{"compound": "Ca2Ir2Ga3", "space_group": "C2/m", "method": "DFT (r2SCAN)", "3d-projected local density of states at the Fermi level per eV per calcium atom": 0.24, "5d-projected local density of states at the Fermi level per eV per iridium atom": 0.38, "4s-projected local density of states at the Fermi level per eV per gallium atom": 0.041, "4p-projected local density of states at the Fermi level per eV per gallium atom": 0.36}
{"compound": "tetragonal AgPt9Nb2", "space_group": "P4/mmm, #123", "method": "DFT (r2SCAN)", "4d-projected local density of states at the Fermi level per eV per niobium atom": 0.32, "5d-projected local density of states at the Fermi level per eV per platinum atom": 0.43, "4d-projected local density of states at the Fermi level per eV per silver atom": 0.19}
{"compound": "orthorhombic Al5IrNiSr", "space_group": "Imm2, #44", "method": "DFT (r2SCAN)", "4d-projected local density of states at the Fermi level per eV per strontium atom": 0.35, "3d-projected local density of states at the Fermi level per eV per nickel atom": 0.33, "5d-projected local density of states at the Fermi level per eV per iridium atom": 0.43, "3p-projected local density of states at the Fermi level per eV per aluminum atom": 0.31}
{"compound": "Hf3InC2", "space_group": "P63/mmc", "method": "DFT (r2SCAN)", "5d-projected local density of states at the Fermi level per eV per hafnium atom": 0.35, "5s-projected local density of states at the Fermi level per eV per indium atom": 0.033, "5p-projected local density of states at the Fermi level per eV per indium atom": 0.16, "2p-projected local density of states at the Fermi level per eV per carbon atom": 0.042}
{"compound": "tetragonal Ru2MnTi", "space_group": "P4/mmm, #123", "method": "DFT (r2SCAN)", "3d-projected local density of states at the Fermi level per eV per titanium atom": 0.29, "3d-projected local density of states at the Fermi level per eV per manganese atom": 0.50, "4d-projected local density of states at the Fermi level per eV per ruthenium atom": 0.70}
{"compound": "hexagonal Ni6MgSi6", "space_group": "P6/mmm, #191", "method": "DFT (r2SCAN)", "3d-projected local density of states at the Fermi level per eV per nickel atom": 0.42, "3p-projected local density of states at the Fermi level per eV per silicon atom": 0.24}
{"compound": "orthorhombic SnY", "space_group": "Cmcm, #63", "method": "DFT (r2SCAN)", "4d-projected local density of states at the Fermi level per eV per yttrium atom": 0.70, "5s-projected local density of states at the Fermi level per eV per tin atom": 0.011, "5p-projected local density of states at the Fermi level per eV per tin atom": 0.19}
{"compound": "triclinic Ag2Cu5Pd5", "space_group": "P-1, #2", "method": "DFT (r2SCAN)", "4d-projected local density of states at the Fermi level per eV per palladium atom": 0.34, "3d-projected local density of states at the Fermi level per eV per copper atom": 0.10, "4d-projected local density of states at the Fermi level per eV per silver atom": 0.047}
{"compound": "hexagonal In3AuPd2Sc3", "space_group": "P-62m, #189", "method": "DFT (r2SCAN)", "3d-projected local density of states at the Fermi level per eV per scandium atom": 0.71, "4d-projected local density of states at the Fermi level per eV per palladium atom": 0.10, "5d-projected local density of states at the Fermi level per eV per gold atom": 0.041, "5s-projected local density of states at the Fermi level per eV per indium atom": 0.013, "5p-projected local density of states at the Fermi level per eV per indium atom": 0.30}
{"compound": "orthorhombic Ga9Ru3La2", "space_group": "Cmcm, #63", "method": "DFT (r2SCAN)", "5d-projected local density of states at the Fermi level per eV per lanthanum atom": 0.70, "4f-projected local density of states at the Fermi level per eV per lanthanum atom": 0.096, "4d-projected local density of states at the Fermi level per eV per ruthenium atom": 0.77, "4s-projected local density of states at the Fermi level per eV per gallium atom": 0.029, "4p-projected local density of states at the Fermi level per eV per gallium atom": 0.27}
{"compound": "tetragonal In3AgLa4", "space_group": "P4/mmm, #123", "method": "DFT (r2SCAN)", "5d-projected local density of states at the Fermi level per eV per lanthanum atom": 0.93, "4f-projected local density of states at the Fermi level per eV per lanthanum atom": 0.095, "4d-projected local density of states at the Fermi level per eV per silver atom": 0.052, "5s-projected local density of states at the Fermi level per eV per indium atom": 0.040, "5p-projected local density of states at the Fermi level per eV per indium atom": 0.34}
{"compound": "monoclinic Zn7Ti3", "space_group": "C2/m, #12", "method": "DFT (r2SCAN)", "3d-projected local density of states at the Fermi level per eV per titanium atom": 1.11, "3d-projected local density of states at the Fermi level per eV per zinc atom": 0.012}
{"compound": "hexagonal Bi3Pt3Sr", "space_group": "P6_3/m, #176", "method": "r2SCAN+rVV10", "4d-projected local density of states at the Fermi level per eV per strontium atom": 0.42, "5d-projected local density of states at the Fermi level per eV per platinum atom": 0.43, "6s-projected local density of states at the Fermi level per eV per bismuth atom": 0.054, "6p-projected local density of states at the Fermi level per eV per bismuth atom": 0.86}
{"compound": "orthorhombic GaCu3Ba4", "space_group": "Pmm2, #25", "method": "DFT (r2SCAN)", "5d-projected local density of states at the Fermi level per eV per barium atom": 1.04, "3d-projected local density of states at the Fermi level per eV per copper atom": 0.098, "4s-projected local density of states at the Fermi level per eV per gallium atom": 0.014, "4p-projected local density of states at the Fermi level per eV per gallium atom": 0.99}
{"compound": "tetragonal CuMn2Sr2As2O2", "space_group": "I-4m2, #119", "method": "DFT (r2SCAN)", "4d-projected local density of states at the Fermi level per eV per strontium atom": 0.052, "3d-projected local density of states at the Fermi level per eV per manganese atom": 0.17, "3d-projected local density of states at the Fermi level per eV per copper atom": 0.099, "4s-projected local density of states at the Fermi level per eV per arsenic atom": 0.006, "4p-projected local density of states at the Fermi level per eV per arsenic atom": 0.25, "2p-projected local density of states at the Fermi level per eV per oxygen atom": 0.065}
{"compound": "tetragonal PtCoFe2", "space_group": "P4/mmm, #123", "method": "DFT (r2SCAN)", "3d-projected local density of states at the Fermi level per eV per iron atom": 0.56, "3d-projected local density of states at the Fermi level per eV per cobalt atom": 0.20, "5d-projected local density of states at the Fermi level per eV per platinum atom": 0.19}
{"compound": "tetragonal SnTi3", "space_group": "I4/mmm, #139", "method": "DFT (r2SCAN)", "3d-projected local density of states at the Fermi level per eV per titanium atom": 0.74, "5s-projected local density of states at the Fermi level per eV per tin atom": 0.006, "5p-projected local density of states at the Fermi level per eV per tin atom": 0.17}
{"compound": "tetragonal In6PtBa", "space_group": "P4/mmm, #123", "method": "DFT (r2SCAN)", "5d-projected local density of states at the Fermi level per eV per barium atom": 0.35, "5d-projected local density of states at the Fermi level per eV per platinum atom": 0.13, "5s-projected local density of states at the Fermi level per eV per indium atom": 0.044, "5p-projected local density of states at the Fermi level per eV per indium atom": 0.27}
{"compound": "rhombohedral Mn3N2", "space_group": "R-3c, #167", "method": "DFT (r2SCAN)", "3d-projected local density of states at the Fermi level per eV per manganese atom": 0.30, "2p-projected local density of states at the Fermi level per eV per nitrogen atom": 0.15}
{"compound": "orthorhombic Al3Ag5Ba2", "space_group": "Ibam, #72", "method": "DFT (r2SCAN)", "5d-projected local density of states at the Fermi level per eV per barium atom": 0.62, "4d-projected local density of states at the Fermi level per eV per silver atom": 0.057, "3p-projected local density of states at the Fermi level per eV per aluminum atom": 0.82}
{"compound": "tetragonal AlW2Ge3", "space_group": "P4mm, #99", "method": "DFT (r2SCAN)", "5d-projected local density of states at the Fermi level per eV per tungsten atom": 0.83, "3p-projected local density of states at the Fermi level per eV per aluminum atom": 0.078, "4s-projected local density of states at the Fermi level per eV per germanium atom": 0.010, "4p-projected local density of states at the Fermi level per eV per germanium atom": 0.062}
{"compound": "tetragonal FePrGe3", "space_group": "I4mm, #107", "method": "DFT (r2SCAN)", "5d-projected local density of states at the Fermi level per eV per praseodymium atom": 0.23, "3d-projected local density of states at the Fermi level per eV per iron atom": 0.57, "4s-projected local density of states at the Fermi level per eV per germanium atom": 0.037, "4p-projected local density of states at the Fermi level per eV per germanium atom": 0.17}
{"compound": "orthorhombic PtNiTa", "space_group": "Ama2, #40", "method": "DFT (r2SCAN)", "5d-projected local density of states at the Fermi level per eV per tantalum atom": 0.50, "3d-projected local density of states at the Fermi level per eV per nickel atom": 0.24, "5d-projected local density of states at the Fermi level per eV per platinum atom": 0.15}
{"compound": "monoclinic Au2PdTa", "space_group": "P2_1/m, #11", "method": "DFT (r2SCAN)", "5d-projected local density of states at the Fermi level per eV per tantalum atom": 1.02, "4d-projected local density of states at the Fermi level per eV per palladium atom": 0.22, "5d-projected local density of states at the Fermi level per eV per gold atom": 0.11}